DFT results

alpha-silicon nitride, Hf(Si) center, substitutional on Wyckoff letter c (multiplicity 6), nitrogen coordination number 4, mean neighbour distance 1.74 Å by HSE06 -> minimum Hf–N interatomic distance in charge state 0 1.98 Å, magnitude of the Hf displacement from its lattice site for defect charge 0 0.13 Å, minimum Hf–N interatomic distance in charge state -1 1.99 Å, magnitude of the Hf displacement from its lattice site for defect charge -1 0.28 Å, minimum Hf–N interatomic distance in charge state -2 2.02 Å, magnitude of the Hf displacement from its lattice site for defect charge -2 0.24 Å